Calculated properties

According to EOM-CCSD, Be1 Te1 (F-43m, cubic) has a F-centre mean absorption energy ⟨E<sub>abs</sub>⟩ (EOM-CCSD) of 2.16 eV, a lowest F-center absorption energy (EOM-CCSD) of 2.157 eV and a F-center band splitting (EOM-CCSD) of 0.00 eV.